## Ga-substituted Al0.75Sc0.25N in the layered hexagonal phase, kept flat, with Ga at 25% cation-site occupancy, fully relaxed Al24Sc12Ga12N48 supercell, one special quasi-random structure
r2SCAN+rVV10 results
mean q_B(Al): 2.51 e
mean q_B(Ga): 1.70 e
mean q_B(Sc): 1.89 e
mean q_B(N): -2.15 e

## bare NiSi(010), in the setting Pnma, whose b is the shortest axis, surface Si atom (bonded to 4 Ni and Si, and to C of the adsorbate; 0.1 Å above the adsorbate-free surface's top heavy atom) beside intact adsorbed CF2, coverage 0.89 per nm²
PBEsol ΔSCF on r2SCAN+rVV10 geometries results
remark: its lab check passed, but had no case like this; the thin slab distorts; the surface is metastable, as it has a lower form; at best metastable, as a reacted form is lower; a bond of the surface opens
BE(Si 2p3/2) relative to the Fermi edge with single-line experimental calibration: 99.43 eV
Si 2p3/2 relative binding energy (substrate line set to zero): -0.34 eV

## gaseous BH2(NHtBu), name: (tert-butylamino)borane
r2SCAN-D4//ωB97X-D3(BJ) results
remark: not checked against measurements
IE_ad: 9.01 eV

## HNCO on hydroxylated α-Al2O3(0001) with 15.3 bridging OH per nm², undissociated, 0.73 molecules/nm²
r2SCAN+rVV10 results
remark: not checked against measurements
E_ads (negative for stable adsorption): -0.68 eV

## gas-phase reaction V(OiPr)4 → V(OiPr)3 + OiPr
ωB97M(2)//PBE0-D3(BJ) results
remark: not checked against measurements
bond dissociation enthalpy at 298 K: 374.5 kJ/mol

## low-density amorphous InGaZnO4 (5.24 g/cm³), Ga atom (with a share of the trapped electrons; neighbours O at 1.84, 1.91 and 1.91 Å; nearest metal In at 2.67 Å; 1.42 Å from the defect) at an O vacancy (charge 0; the missing O was bonded to 1 In, 1 Ga and 1 Zn; nearest metals In at 1.4 Å, Ga at 1.4 Å, Zn at 2.6 Å, Zn at 3.4 Å and Zn at 3.5 Å)
HSE06 ΔSCF on r2SCAN geometries results
remark: not checked against measurements; a learned potential made the glass
Ga 2p XPS binding energy shift vs. the mean over Ga atoms in the defect-free film: 0.04 eV

## orthorhombic RhSi in Pnma, orthorhombic, (201) surface plane, outer planes as cut: RhSi/Rh/Si/Si at depths of 0.0/0.3/0.6/1.0 Å, axes: 5.6 × 3.1 × 6.4 Å
rev-vdW-DF2 results
remark: not checked against measurements
work function φ: 4.79 eV

## gaseous SF3⁺, singlet, cation of: sulfur trifluoride
ωB97X-D3(BJ) results
Hirshfeld charge of the sulfur atom: 0.81 e
Hirshfeld (stockholder) charge of each F atom: 0.06 e

## a single Ru adatom on Ir(111) with a quarter monolayer of S
transition-state theory on RPBE results
remark: not checked against measurements; functionals disagree on its spin; the added element's arrangement is assumed; the prefactor is assumed, and may be tenfold off
hop frequency per pathway in the easiest direction at 25 °C: 650000 s⁻¹
hop frequency per pathway in the easiest direction at 100 °C: 2.1e+07 s⁻¹
hop frequency per pathway in the easiest direction at 250 °C: 1.1e+09 s⁻¹
hop frequency per pathway in the easiest direction at 400 °C: 1.1e+10 s⁻¹

## originally adsorbate-free Ge(100) with buckled dimer rows in p(2×2) order, with 9.4 O nm⁻² added by adsorption, reaction O(g) → O(surface), 1.28 nm² supercell
rev-vdW-DF2//r2SCAN+rVV10 results
remark: r2SCAN+rVV10 missed its lab check on metals; a rebuilt layer, which a real surface needn't reach
mean reaction energy between zero coverage and this coverage: -5.78 eV

## cubic Cu in Fm-3m, cubic, substitutional Mg solute on the Cu site at a coherent (111) twin boundary
RPBE on r2SCAN geometries results
remark: not checked against measurements
segregation energy at the site closest to the fault plane (negative = bound): -0.025 eV

## cubic Mo in Im-3m, cubic, under uniaxial tension along [111], all other stress components relaxed
DFT-PBEsol results
remark: not checked against measurements; in r2SCAN an instability sets in before the peak
engineering strain corresponding to the ideal tensile strength: 22.5 %